{"formula": "GaAl4N2P3", "sg": "I-4m2", "case": "-0.8% biaxial strain in the (001) plane", "xc": "PET-OMat-S (machine-learned potential)", "remark": "without LO-TO splitting", "highest Γ-point phonon frequency [cm^-1]": 584}